Simulation summary

Sc2GeS5 [P-1]; a learned potential, Reuss's bound at 300 K, on a structure that the potential relaxed and DFT didn't; KR (300 K, MLIP): 61.6 GPa
LiCa7Y2BiS4F16 [I4mm], (100) surface; r2SCAN+rVV10; surface energy per unit area: 0.81 J/m2
Y2MnTe7 [Cmcm], wavelength: 633, thickness: 10; r2SCAN+rVV10; lowest plasma energy ħω_p over all polarisations: 0.03 eV; middle principal plasma frequency normalised by the highest: 1; photon-energy span of the optically clear window above the lowest-lying plasmon mode: 0.00 eV; 633 nm reflectivity: 57 %; negative of the ratio of the real to the imaginary part of the permittivity at 633 nm: 0.03; CIE 1976 lightness (L*): 63
NaCa3Mg8P7S [P3m1]; HSE06; density: 2.24 g/cm3